PbCsIBr₂ (Cmc2₁) by GGA-PBEsol -> bulk modulus 16 GPa
HgZn2S3 (Pmm2) by SevenNet-0+D3(BJ) (machine-learned potential) -> bulk modulus 68 GPa
La3LuTe2SeS (Pm) by GGA-PBEsol -> bulk modulus 72 GPa
Cd4SeTe3 (Amm2) by r²SCAN -> bulk modulus 43 GPa
ordered Sr₂Al₁.₅Ga₁.₅ (Amm2) by PET-OMAD-S (machine-learned potential) -> bulk modulus 34 GPa
Pt₃PdCo₈Ni₄ (P3m1) by PET-OMat-S (machine-learned potential) -> bulk modulus 201 GPa
Co₃Nb (R3̄m) by GGA-PBEsol -> bulk modulus 264 GPa
Ni₆Pt₅Mn (Cmmm) by r²SCAN (remark: doubtful) -> bulk modulus 216 GPa
Co₅Fe₃ (P3m1) by GGA-PBEsol -> bulk modulus 228 GPa
La3MnGaS7 (P63) by HSE (remark: not the ground state) -> bulk modulus 56 GPa
Zn₂ZrSc (P4/mmm) by GGA-PBEsol -> bulk modulus 99 GPa
ordered K₂.₅Li₀.₅As (R3̄m) by GGA-PBEsol -> bulk modulus 16 GPa